rev-vdW-DF2 run on arsenic replacing one tantalum atom 3.7 Å below the nitrogen-terminated (101̄1) face of ε-phase TaN (remark: metastable, as a structure with a displaced host atom lies lower) finished: height of As relative to the top atomic plane of the clean surface = -3.65 Å, As off-centering distance = 0.28 Å, nearest-neighbor As–N distance = 2.08 Å, nearest-neighbor As–Ta distance = 2.81 Å, Bader charge on As = 0.89 e, maximum atomic displacement d_max in the host = 0.26 Å